First-principles data

| Crystal | Space group | Case | Functional | Refractive index at 157 nm | Δn(157 nm) |
|---|---|---|---|---|---|
| Be(OH)F | Pmn21, #31 | gap: G0W0, wavelength: 157, thickness: 500 | r2SCAN with independent particles and G0W0's gap, at 157 nm | 1.50 | 0.058 |